First-principles data

According to r2SCAN, B2 YIn [Pm-3m] has a reflectance (450 nm) of 63 %, a reflectance (550 nm) of 60 %, a reflectance (633 nm) of 61 % and a reflectance (650 nm) of 61 %.
According to r2SCAN, ZnMnN [R3m] has an absorption of a small sphere in water (400 to 700 nm) of 14 μm²/μm³ and an absorption of a small sphere in water (700 to 1350 nm) of 5.3 μm²/μm³.
According to r2SCAN, Ca2LaVN4 [Pmn21] has an electrons per atom (filled shells, La 5d) of 1.6, a band centre from the valence band top (filled shells, La 5d) of -2.14 eV, an electrons per atom (filled shells, La 4f) of 0.2, a band centre from the valence band top (filled shells, La 4f) of -1.40 eV, an electrons per atom (filled shells, V 3d) of 3.3 and a band centre from the valence band top (filled shells, V 3d) of -2.56 eV.
According to r2SCAN with spin–orbit coupling, C14H17N3 [P-1] has a valence spin splitting of 0.00 meV, a valence spin splitting coefficient α of 0.00 eV Å, a conduction spin splitting of 0.00 meV and a conduction spin splitting coefficient α of 0.00 eV Å.
According to r2SCAN, LaGaAl2 [Amm2] has a volume of 22.1 Å³ per atom.
At the r2SCAN level, Er5Ni3Al3Ge4 [Pmmn] shows a nearest neighbours (Ni–Ge) of 2.42 Å, a nearest neighbours (Ni–Al) of 2.60 Å and a nearest neighbours (Er–Ni) of 2.79 Å.
According to r2SCAN, Y2IrGe2 [P4/mbm] has a resistivity times mean free path along worst axis of 21.7 ×10⁻¹⁶ Ω m².
At the r2SCAN+U level, CoIn(BO3)2 [R-3] shows an electron density of states mass of 18 m_e, an effective density of conduction states at 300 K of 1.9e+21 per cm³, a distance to the next conduction band of 0.05 eV, a hole mass of 2.5 m_e, a hole density of states mass of 9.5 m_e and an effective density of valence states at 300 K of 7.4e+20 per cm³.
At the r2SCAN level, Ca2Pd2Ga [Immm] shows a unscreened plasma energy of free electrons of 4.49 eV, a least unscreened plasma energy over polarisations of 2.64 eV, a lowest plasmon of 7.38 eV, a plasmonic quality −ε1/ε2 at 633 nm of 0.65, a sunlight absorbed by an opaque piece of 36 % and a daylight through a 10 nm film of 44 %.
According to r2SCAN, Li2CaGeSe4 [I-42m] has a mean Bader basin volume (Li) of 3.9 Å³, a mean Bader basin volume (Ca) of 15.3 Å³, a mean Bader basin volume (Ge) of 14.4 Å³ and a mean Bader basin volume (Se) of 36.7 Å³.
According to r2SCAN+rVV10, Cs5RbBi2 [P-6m2] has an energy above hull of 21 meV/atom, a cohesive energy of 1.74 eV/atom, a density of 4.39 g/cm³ and a formation energy with spin-orbit coupling of -0.513 eV/atom.
According to r2SCAN, Ca(BF4)2 [C2/c] has an elastic constant (C44) of 1.7 GPa, an elastic constant (C55) of 10.6 GPa, an elastic constant (C66) of 13.5 GPa, an elastic constant (C15) of -3.2 GPa, an elastic constant (C25) of -1.3 GPa and an elastic constant (C35) of -5.6 GPa.
At the r2SCAN+rVV10 level, C4H2CdN2O2 [C2/c] shows an electrons per atom (filled shells, N 2p) of 3.5, a band centre from the valence band top (filled shells, N 2p) of -5.02 eV, an electrons per atom (filled shells, H 1s) of 0.6 and a band centre from the valence band top (filled shells, H 1s) of -6.45 eV.
At the r2SCAN level, L21 Pd2ZrSn shows a colour CIELAB (L*) of 71, a colour CIELAB (a*) of 2, a colour CIELAB (b*) of 1 and a colour CIELAB (C*) of 3.
According to r2SCAN shifted to the HSE06 gap, SrCa4O5 [C2/m] has a refractive index at long wavelengths of 1.82, an electronic permittivity of 3.31, a refractive index at 589 nm of 1.85, a birefringence at long wavelengths of 0.001, a birefringence at 589 nm of 0.000 and a Abbe number of 42.
According to r2SCAN, NH4AlBP2O8(OH) [P2_1/c] has an elastic constant (C44) of 32.5 GPa, an elastic constant (C55) of 38.6 GPa, an elastic constant (C66) of 59.0 GPa, an elastic constant (C15) of 17.2 GPa, an elastic constant (C25) of 16.9 GPa and an elastic constant (C35) of 12.3 GPa.